First-principles data

Crystal; Symmetry; Method; Mean electron effective mass [m_e]
Na2TlPSe4; I-42m; HSE06; 1.81